Computed values

According to LDA, L10 AuCu has a density of states within about 0.2 eV of the Fermi level of 0.296 states/eV per atom, a mean Fermi velocity of 9.323 10⁵ m/s, a Drude plasma energy (mean over directions) of 7.968 eV, a Drude plasma energy (in the basal plane) of 7.890 eV, a Drude plasma energy (along c) of 8.122 eV and a resistivity times mean free path, ρλ (mean over directions) of 8.704 10⁻¹⁶ Ω m². According to PBE, full-Heusler MnRh₂Ti has a density of states within about 0.2 eV of the Fermi level of 0.332 states/eV per atom, a mean Fermi velocity of 3.753 10⁵ m/s, a spin polarisation near the Fermi level of -16.61 % and a largest spin moment on one atom of 3.707 μB. According to LDA, ZnSbBiS (space group P4/nmm) (at 3 GPa) has a density of states within about 0.2 eV of the Fermi level of 0.204 states/eV per atom. According to PBE, ordered Sn₀.₃Si₀.₂Ge₀.₅ (space group R3m, No. 160) (-0.8% uniaxial strain along [0001]) has a density of states within about 0.2 eV of the Fermi level of 0.069 states/eV per atom, an energy relative to the unstrained cell of 0.563 meV/atom and a uniaxial stress, positive in tension of -0.827 GPa. At the MS2 level, a two-dimensional structure of Ta₂SiS₂ shows a density of states within about 0.2 eV of the Fermi level of 0.329 states/eV per atom. According to PBE, PbTi2NbO6 (space group P4/mmm) (remark: doubtful) has a density of states within about 0.2 eV of the Fermi level of 0.456 states/eV per atom, a spin polarisation near the Fermi level of 63.53 % and a largest spin moment on one atom of 1.570 μB. At the r2SCAN level, PtAu (space group P4/mmm, No. 123) shows a density of states within about 0.2 eV of the Fermi level of 0.681 states/eV per atom. According to r2SCAN, MnPtNi₆ (space group P4/mmm, No. 123) has a density of states within about 0.2 eV of the Fermi level of 1.051 states/eV per atom, a spin polarisation near the Fermi level of -70.67 % and a largest spin moment on one atom of 3.695 μB. According to LDA, NbW₄ (space group Fmmm, No. 69) (-2% uniaxial strain along [010]) has a density of states within about 0.2 eV of the Fermi level of 0.420 states/eV per atom. At the r2SCAN+D3(BJ) level, bcc gold (remark: doubtful) shows a density of states within about 0.2 eV of the Fermi level of 0.266 states/eV per atom and a mean Fermi velocity of 15.01 10⁵ m/s. According to r2SCAN, LuYOsMg (space group F4̄3m, No. 216) has a density of states within about 0.2 eV of the Fermi level of 0.583 states/eV per atom and a mean Fermi velocity of 4.607 10⁵ m/s. According to PBEsol, PbTaTe₃ (space group P6₃/mmc, No. 194) (at 2 GPa) has a density of states within about 0.2 eV of the Fermi level of 0.563 states/eV per atom. At the PBEsol level, ZrCo₃B₂ (space group P6/mmm, No. 191) (+1% uniaxial strain along [11-20]) shows a density of states within about 0.2 eV of the Fermi level of 0.545 states/eV per atom, an energy relative to the unstrained cell of 0.880 meV/atom and a uniaxial stress, positive in tension of 3.009 GPa. According to LDA, TaPd₅ (space group F4̄3m, No. 216) has a density of states within about 0.2 eV of the Fermi level of 0.511 states/eV per atom. According to PBEsol, Fe₂CoPt (space group Cmcm, No. 63) (+4.5% shear strain between [010] and [100]) has a density of states within about 0.2 eV of the Fermi level of 0.820 states/eV per atom, a spin polarisation near the Fermi level of -51.64 %, a largest spin moment on one atom of 2.674 μB, an energy relative to the unstrained cell of 8.407 meV/atom and a shear stress of 4.921 GPa. At the rev-vdW-DF2 level, ordered Sn₀.₁₂₅Si₀.₈₇₅ (space group P3m1, No. 156) (-1% biaxial strain in the (0001) plane) shows a density of states within about 0.2 eV of the Fermi level of 0.099 states/eV per atom. According to PBEsol, ZrCoGeSi (space group Pm, No. 6) has a density of states within about 0.2 eV of the Fermi level of 0.541 states/eV per atom. According to MS2, PtCo₃Sn₂Si₂ (space group Pm, No. 6) has a density of states within about 0.2 eV of the Fermi level of 0.518 states/eV per atom. According to PBEsol, TiW₆ (space group Fmmm, No. 69) has a density of states within about 0.2 eV of the Fermi level of 0.593 states/eV per atom. At the LAK level, Ac₂ZnSn (space group Fm3̄m, No. 225) shows a density of states within about 0.2 eV of the Fermi level of 0.712 states/eV per atom and a mean Fermi velocity of 4.394 10⁵ m/s. According to PBEsol, Be (space group P63/mmc) (+1.6% biaxial strain in the (0001) plane) has a density of states within about 0.2 eV of the Fermi level of 0.070 states/eV per atom and a mean in-plane stress, positive in tension of 5.154 GPa. According to LDA (VWN), Li₄Cd₂PbSn (space group R3̄m, No. 166) has a density of states within about 0.2 eV of the Fermi level of 0.335 states/eV per atom. At the LDA level, ordered Sn₁.₅Si₀.₅C (space group P3m1, No. 156) (at 2 GPa) (remark: doubtful) shows a density of states within about 0.2 eV of the Fermi level of 0.291 states/eV per atom. At the LDA level, AgCu₂In (space group F4̄3m, No. 216) (at 4 GPa) shows a density of states within about 0.2 eV of the Fermi level of 0.264 states/eV per atom and a mean Fermi velocity of 12.92 10⁵ m/s.